Formula & Space group & Case & Method & Remark & Result \\
\hline
wurtzite AlN & P63mc & Zr on Al's site next to a vacancy of Al, charge 0, spin 1, about Cs symmetry, nucleus: Al with 4 N at 1.87 to 1.89 Å, 1.87 Å from the atom with the most spin, mean of 2 alike, the lower in isotropic coupling's size of 2 such & r²SCAN on HSE06 geometries & - & net spin on the atom (in its Voronoi cell) -0.002 electrons \\
near-interface V_O–F complex for SiO$_{2}$ on Si$_{0.75}$Ge$_{0.25}$(110) pseudomorphically strained to Si & - & 0.3 angstroms inside the SiO$_{2}$ (amorphous) from interface 1 & HSE06 hybrid DFT & one site in one model; a metastable level; this method missed its lab check & transition level above valence band of Si0.75Ge0.25 (+1/0) 0.68 eV; transition level above valence band of Si0.75Ge0.25 (0/-1) 0.62 eV \\
Si(100)-(2×1), with one H on each dimer atom & - & band of the bend of CH bonded to two C and Ru (mixed with the C-C stretch of CH bonded to two C and Ru; the 3rd highest in wavenumber of 6 such; 2 modes per cell) at the reacting site after the step Si-H* + RuCp2 → Si-Ru(C5H5)* + CpH, 1.2 nm² cell & rev-vdW-DF2 & not checked against measurements; the product may have lower forms & infrared intensity (per cell, field normal to the surface) 0.1 km/mol \\
α-cristobalite SiO$_{2}$(101) surface with 4.9 single silanol groups per nm² & - & band of the wag of CH2 bonded to C and Ru (the higher in wavenumber of 2 such; one mode per cell) at the reacting site after the step O-H* + Ru(EtCp)(dmpd) → O-Ru(dmpd)* + EtCpH (dmpd = 2,4-dimethylpentadienyl), in-plane cell area of 1.6 nm² & DFT (PBEsol) & not checked against measurements; the product may have lower forms & infrared intensity (per cell, field normal to the surface) 0.0 km/mol \\
Si(001)–Si$_{4}$O$_{5}$N$_{2}$ interface & - & regular Si-Si bond with added F (charge +1; 0.9 Å into the Si from the interface; nearest its centre are F at 0.4 Å, Si at 1.8 Å and Si at 2.0 Å) in a stack & PBEsol on HSE06 geometries & atoms' shifts narrowly missed their lab check; one small model of the interface & initial-state Si 2p binding-energy shift caused by the defect (one atom 3.1 Å from the defect's centre, the higher in value of 2 sorts there) 0.45 eV; initial-state O 1s binding-energy shift caused by the defect (one atom 3.2 Å from the defect's centre) 0.24 eV; initial-state Si 2p binding-energy shift caused by the defect (mean over 2 atoms 3.4 Å from the defect's centre) 0.45 eV; initial-state O 1s binding-energy shift caused by the defect (one atom 3.9 Å from the defect's centre) 0.42 eV; initial-state Si 2p binding-energy shift caused by the defect (mean over 2 atoms 3.9 Å from the defect's centre) 0.38 eV; initial-state Si 2p binding-energy shift caused by the defect (one atom 4.0 Å from the defect's centre) 0.37 eV \\
dissociation step Ni(CO)$_{4}$(a) → Ni(CO)$_{3}$(a) + CO(a) on the Si-terminated NiSi$_{2}$(111) slab with extra Si preadsorbed at an areal density of 15.6 nm⁻² & - & in-plane cell area 1.15 nm² & r²SCAN+rVV10//rev-vdW-DF2 & the same calculation in rev-vdW-DF2 missed its lab check on clean surfaces' barriers & activation barrier from the adsorbed reactant 0.66 eV; reverse activation barrier from the separately adsorbed products 0.56 eV; energy of the transition state relative to the gas-phase reactant 0.31 eV \\
short-circuited metal-insulator-metal stack (metal: Pt(111), insulator: wurtzite AlN(0001)) & - & 8 cation planes thick, fcc Pt strained to fit the film, abrupt single-domain model, with 1/3 N removed and 1/3 O added for each outermost cation at its top interface, polarized away from the top interface & PBEsol on r²SCAN+rVV10 geometries & not checked against measurements; an electrode reconstructed; an electrode reconstructed in the reference capacitor & shift of the top interface's electron barrier from the stoichiometric interface's -0.10 eV \\
monoclinic zirconium(IV) oxide & No. 14 & Ti$_{\mathrm{Zr}}$–Ge$_{\mathrm{Zr}}$ complex, charge +1, spin 1/2, about C1 symmetry, nucleus: Zr with 7 O at 2.02 to 2.32 Å, 2.23 Å from the atom with the most spin & r²SCAN on HSE06 geometries & a lower, rearranged state exists; the isotropic part lacks core polarization; in a test radical the isotropic part was over 25% off the all-electron value & axial ⁹¹Zr hyperfine coupling b (A∥ = a + 2b) -0.77 MHz \\
the reaction 1/2 [ScBr3]2(g) + 5/2 SiH3N(CH3)2(g) → ScSi(s) + 5/2 CH3NCH2(g) + 3/2 SiBr2(g) + 5 H2(g) & - & - & ωB97M-V with measured sublimation enthalpies and rev-vdW-DF2's formation energy of the solid & this method missed its lab check & reaction enthalpy at 298 K 6.59 eV \\
gas-phase dissociation YCp2H⁻ → YCpH⁻ + Cp & - & - & ωB97M-V//ωB97X-D3(BJ) & not checked against measurements & dissociation energy at 0 K 4.22 eV \\
4H-carborundum & - & Ga$_{\mathrm{Si}}$–Be$_{\mathrm{Si}}$ complex, 4H polytype, charge 0, spin 1/2, on the hexagonal site of Si and the hexagonal site of Si, about C1 symmetry, nucleus: C with 3 Si at 1.85 to 1.87 Å and 1 Be at 1.89 Å, with the most spin & DD-PBE0 on HSE06 geometries & not fully relaxed; probably depends on the cell's size & isotropic ¹³C hyperfine coupling a 12.7 MHz; axial ¹³C hyperfine coupling b (A∥ = a + 2b) 14.1 MHz; net spin on the atom (in its Voronoi cell) 0.137 electrons \\
gaseous Sn(OH)(acac) & - & name: (acetylacetonato)(hydroxo)tin & G0W0@ωB97X-D3(BJ)//ωB97X-D3(BJ) & - & binding energy of occupied level 1 (counted from the highest, with levels of like energy grouped) 9.2 eV \\
cubic lanthanum sesquioxide & No. 206 & W$_{\mathrm{La}}$ defect, Wyckoff 24d, CN = 6 (O), d$_{avg}$ = 2.45 Å & r²SCAN with HSE06 band edges & a charge may not be stable & lowest stable charge -2 e \\
individual Zr adatom at the Ir(111) B-step with triangular microfacets & - & - & transition-state theory on PBEsol with r²SCAN+rVV10's prefactor & the same calculation in r2SCAN+rVV10 missed its lab check on barriers & rate per path of hopping along the step's foot (25 °C) 1000 s⁻¹; rate per path of hopping along the step's foot (100 °C) 73000 s⁻¹; rate per path of hopping along the step's foot (250 °C) 9.6e+06 s⁻¹; rate per path of hopping along the step's foot (400 °C) 1.4e+08 s⁻¹ \\
aluminum silicate model compound SiF$_{3}$-OAl(OH)$_{2}$(H$_{2}$O) undergoing Si–O cleavage by HF$_{2}$⁻ in aqueous medium & - & 3 additional explicit H₂O, etchant at 1 mol L⁻¹, alternative pathway (associative) rather than the lowest found & r²SCAN-D4/SMD//B3LYP-D4 & this method missed its lab check; the metal has fewer neighbors than in many solids, so may react far more easily than its film; the metal may hold too few waters; forms with a further bridge, which can be much lower, were left out & Gibbs energy barrier at 25 °C (largest rise from the reactants or any minimum reached first) 49.9 kJ/mol \\
α-Ga$_{2}$O$_{3}$ (R-3c) doped with Zr on 3.12% of the Ga sites (1.3×10²¹ cm⁻³) & - & neutral dopants in a periodic supercell, undoped r2SCAN lattice parameters, without SOC & r2SCAN meta-GGA & the same calculation in HSE06 missed its lab check & Fermi level above the valence band edge 4.870 eV; optical effective mass of the electrons 0.459 m_e; unscreened plasma energy 1.97 eV \\